First-principles data

Task: estimate the HSE06+D3(BJ) result for an O vacancy near the interface of an amorphous HfO₂ layer on a WSe₂ monolayer (interface 2, depth 4.2 Å into a-HfO₂, 3 hafnium neighbors) (remark: one site in one model; a nearby site is lower; a lower state of another sort isn't counted; not converged with the cell's size; a lower structure may be missing; this method missed its lab check; includes rebonding).
Answer: configuration coordinate displacement ΔQ for the +2/0 transition 23.7 amu^½ Å

Task: estimate the r2SCAN result for an O atom (bonded to 3 In and 1 Ga; 3.61 Å from the defect) at interstitial H (charge -1; as H on metal; nearest metals Ga at 1.6 Å, In at 1.8 Å, Ga at 3.3 Å, In at 3.3 Å and In at 3.5 Å) in amorphous InGaO_x (In/Ga = 1/1) (remark: such values missed their lab check; a learned potential made the glass; usually not the lowest form at this charge; includes a lasting rearrangement of the glass).
Answer: oxygen-17 quadrupolar coupling C_Q 3.40 MHz and ηQ 0.36

Q: What does r²SCAN+rVV10 give for a C atom (bonded to H and 2 C; the highest in binding energy of 3 such; one of 2 alike) of gaseous ethylbenzene (PhEt) (molecule in vacuo)?
A: The bonded C–H distance is 1.08 Å and the C–C bond length is 1.39 Å.

Q: What does transition-state theory on rev-vdW-DF2//r²SCAN+rVV10 give for SiH4 adsorbed on a-SiO₂ slab with 4.1 surface OH per nm² (A = 1.45 nm², P = 10 Pa) (remark: not checked against measurements; one patch of a glass that a learned potential made; the slab has a lower form)?
A: The log10 θ_mol,eq (fractional, non-reactive) at 250 °C is -7.6.

Task: estimate the rev-vdW-DF2 result for subsurface silicon occupying an interstitial position in Ta(110) (1.6 Si/nm², most stable site at a depth of 2.15–4.3 Å) (remark: this method missed its lab check on pure metals; metastable, as a structure with a displaced host atom lies over 1 eV lower).
Answer: absorption energy (Si taken from solid Si, negative if exothermic) 2.48 eV and energy referenced to silicon adsorbed on the surface 3.09 eV

Task: estimate the r²SCAN+rVV10 result for the reaction SiH3* + H* → SiH2* + H2(g) (elimination from an adsorbed fragment; the group's H leaves with the other site's H) at the two atoms of one dimer (Si-SiH3 and Si-H) on otherwise H-covered Si(001)-2×1 (2.36 nm² cell).
Answer: transition-state interatomic distance of the H–H bond made in the reaction 0.79 Å, R(Si-H) in the transition-state geometry, shorter of the two bonds broken 2.38 Å, R(Si-H) in the transition-state geometry, longer of the two bonds broken 2.41 Å and lower limit of the transition-state imaginary frequency 331 1/cm

Task: estimate the PBE0-D3(BJ)//ωB97X-D3(BJ) result for the gas-phase dissociation SiMe3(NHtBu) → SiMe2(NHtBu) + CH3 (remark: not checked against measurements).
Answer: D_0 3.72 eV

Task: estimate the r²SCAN+rVV10 result for the reaction Al-O + NH3 → Al-NH2 + H-O of one molecule with one Al-O bond in amorphous Al2O3 (at one 1.91 Å bond picked as typical, with the attacked Al bonded to 5 O, and the leaving O to 4 Al at angles of 91°, 92° and 156° to the bond, at the transition state) (remark: a learned potential made the glass; other bonds change too; the attacked bond doesn't fully break).
Answer: atoms-in-molecules (AIM) charge on the Al undergoing attack 2.50 e, net atomic charge of the leaving O from Bader analysis -1.56 e, atoms-in-molecules (AIM) net charge of the molecule's nitrogen -1.55 e and net Bader charge on the transferring H 0.60 e

Task: estimate the LC-ωPBE-D3(BJ)/SMD//B3LYP-D4 with no outer waters result for the aqueous conversion of [Fe(CN)5(H2O)]³⁻ (octahedral, singlet, ligand bound by 5 C) to [Fe(CN)5]³⁻ (square pyramidal, singlet, ligand bound by 5 C) (balanced by liquid water; ligand, in any protonation state: cyanide) (remark: not checked against measurements; a species may have a lower form).
Answer: ΔG° at 25 °C 21.7 kJ mol⁻¹

Q: What does unimolecular rate theory on ωB97M-V//PBE0-D3(BJ) give for gaseous AlH2Br (10 Pa in 100 Pa of N2) (remark: this method missed its lab check on main-group rates)?
A: The log10 of the total first-order rate constant for one-step unimolecular decomposition, in s⁻¹, at 100 °C is -27.8, the log10 of the total first-order rate constant for one-step unimolecular decomposition, in s⁻¹, at 200 °C is -19.6, the log10 of the total first-order rate constant for one-step unimolecular decomposition, in s⁻¹, at 300 °C is -14.2 and the log10 of the total first-order rate constant for one-step unimolecular decomposition, in s⁻¹, at 400 °C is -10.5.

Q: What does rev-vdW-DF2 give for an adatom of Se on free-standing monolayer WSe2 (2H) under 2% biaxial compression (remark: not checked against measurements)?
A: The E_form of the neutral state, Se-rich limit (μ_Se = bulk Se) is 1.45 eV, the neutral defect formation energy (W-rich) is 2.17 eV and the neutral defect formation energy (Se-rich) is 1.45 eV.

Q: What does PBEsol give for cleavage along a (0001) plane doped with Li at Co sites in Co (No. 194) (4.78 Li atoms/nm² (1 per 4 primitive surface cells), charge-neutral supercell, cleaved between atomic layers 1.98 Å apart)?
A: The largest local moment μ_max for a cleavage gap opened by 2.2 Å without relaxation is 1.76 Bohr magnetons and the largest magnetic moment on any atom after complete rigid separation is 1.75 Bohr magnetons.

Q: What does rev-vdW-DF2//r²SCAN+rVV10 give for Hf(NEtMe)4 adsorbed on Ge(100)-(2×1), with one H on each dimer atom (0.39 intact molecules per nm²) (remark: not checked against measurements)?
A: The E_ads (negative for stable adsorption) is -0.67 eV.

Q: What does HISS give for O vacancy with 2 added H atoms near the amorphous Al₂O₃/amorphous InGa₃Zn₂O₈ interface (d_int = 0.7 Å (in a-Al₂O₃, from interface #1)) (remark: one site in one model; a lower structure may be missing; the passivant doesn't stay bonded at the defect; includes a wider rearrangement of the stack; an unsure charge correction; not checked against measurements)?
A: The ΔE_pass relative to H₂ molecules, EF at mid-gap of a-InGa₃Zn₂O₈ (negative = exothermic) is -4.29 eV.

Q: What does r²SCAN-D4//PBE0-D3(BJ) give for the gas-phase reaction Cu(OMe) → CuH + HCHO (remark: not checked against measurements)?
A: The molar enthalpy of reaction, Δ_rH_m, at 298 K is 80.8 kJ mol⁻¹.

Q: What does r²SCAN ΔSCF on HSE06 geometries give for an O atom (bonded to 2 Zn at 1.87 to 1.89 Å and 1 In at 2.07 Å; 1.2 Å into the amorphous InGaZnO4 from the interface) in a stack of model 2 of an amorphous SiO₂ film on amorphous InGaZnO₄ (remark: atoms' shifts narrowly missed their lab check; one small model of the interface)?
A: The core-level shift (CLS) of O 1s from its mean binding energy at interior sites of the amorphous InGaZnO₄ is -0.48 eV.

Q: What does ωB97M-V//ωB97X-D3(BJ) give for the gas-phase dissociative ionization e⁻ + HfO(OH) → HfO + OH⁺ + 2 e⁻ (remark: not checked against measurements)?
A: The 0 K thermochemical limit for the reaction is 17.58 eV.

Task: estimate the r2SCAN result for a Zn atom (bonded to 4 O; 3.53 Å from the defect) at interstitial H (charge -1; as a hydroxyl; nearest metals Ga at 2.4 Å, In at 2.5 Å, In at 2.8 Å, In at 3.2 Å and Zn at 3.3 Å) in amorphous phase of InGaZnO₄ (3 K/ps quench) (remark: not checked against measurements; a learned potential made the glass; it may ionize in a larger cell; metals trap two of the electrons, and in HSE06 such forms are almost never as stable as charge +1; includes a lasting rearrangement of the glass; without the cell's charged background, about 0.2 eV higher per unit of positive charge; with the core hole its sign may differ).
Answer: Zn 1s binding energy shift in the initial-state approximation, relative to the Zn mean in the pristine film 0.37 eV and Zn 1s BE shift (initial state only, same atom, defective minus pristine) -0.11 eV

Task: estimate the r2SCAN result for an O atom (bonded to 2 In, 1 Ga and 1 Zn; 3.49 Å from the defect) at an O vacancy holding one H (charge +1; as H on metal; the missing O was bonded to 1 In, 1 Ga and 1 Zn; nearest metals Zn at 1.8 Å, In at 2.2 Å, Ga at 2.7 Å, Zn at 3.3 Å and Zn at 3.7 Å) in amorphous phase of In-Ga-Zn-O with 1:3:2 cation stoichiometry (remark: such values missed their lab check; a learned potential made the glass).
Answer: oxygen-17 quadrupolar coupling C_Q -3.09 MHz and ηQ 0.59

Task: estimate the CCSD(T)//ωB97X-D3(BJ) result for dissociative electron attachment to gas-phase ReBr yielding Br⁻ and Re (remark: not checked against measurements; a ground state's spin is unsure).
Answer: 0 K thermochemical limit for the reaction -0.75 eV

Q: What does ωB97M-V//PBE0-D3(BJ) give for the gas-phase reaction Hf(SiH3)Cl3 → Hf(SiH3)Cl2 + Cl (remark: not checked against measurements)?
A: The bond dissociation enthalpy (BDE) at 298 K is 523.9 kJ mol⁻¹, the G(products) − G(reactants) at 298 K and 1 bar is 478 kJ mol⁻¹, the G(products) − G(reactants) at 500 K and 1 bar is 446 kJ mol⁻¹ and the G(products) − G(reactants) at 700 K and 1 bar is 415 kJ mol⁻¹.

Q: What does r²SCAN+rVV10 give for a freestanding HfO₂ membrane with (101) faces and 6 cation layers, derived from the tetragonal P42/nmc polymorph (indexed on a 3.6 × 3.6 × 5.2 Å cell, 1×2 cell, bare, doped with 2 La for Hf and 1 O vacancy per 89 Å² cell, dopants in the outermost cation layer) (remark: not checked against measurements; the doped film is only metastable; the k-mesh can miss a band edge)?
A: The ionization energy of the surface near the dopants is 6.55 eV, the ionization energy at the surface far from the dopants is 7.17 eV, the EA (surface nearest the dopants) is 1.70 eV, the electron affinity χ on the far side of the film is 2.31 eV and the calculated band gap Eg (counting any surface states) is 4.8 eV.

Q: What does HSE06 + Boltzmann transport with a constant mean free path give for Au3Zn (Cmce) (r2SCAN structure, axes c < b < a) (remark: the same calculation in r2SCAN missed its lab check)?
A: The low-field ordinary Hall constant at 295 K for a field applied along the a direction (positive if hole-like) is 1.09 ×10⁻¹⁰ m³/C, the normal Hall coefficient at 295 K (low field along b, negative for n-type conduction) is 5.75 ×10⁻¹⁰ m³/C, the normal Hall coefficient at 295 K in a weak magnetic field parallel to c (negative for n-type conduction) is 7.45 ×10⁻¹⁰ m³/C and the direction-averaged ordinary low-field Hall coefficient RH at 295 K (negative for electrons) is 4.76 ×10⁻¹⁰ m³/C.

Q: What does HSE06 + Boltzmann transport with a constant relaxation time give for AsCuGeZr (No. 129) (r2SCAN-optimized geometry) (remark: the same calculation in r2SCAN missed its lab check on Hall coefficients for a constant mean free path; a component's sign depends on the scattering that is assumed; so anisotropic that a polycrystal's value can lie far from the mean)?
A: The low-field ordinary Hall constant at 295 K for a field applied along the a direction (positive if hole-like) is -10.4 ×10⁻¹⁰ m³/C, the normal Hall coefficient at 295 K in a weak magnetic field parallel to c (negative for n-type conduction) is 4.03 ×10⁻¹⁰ m³/C and the direction-averaged ordinary low-field Hall coefficient RH at 295 K (negative for electrons) is -5.61 ×10⁻¹⁰ m³/C.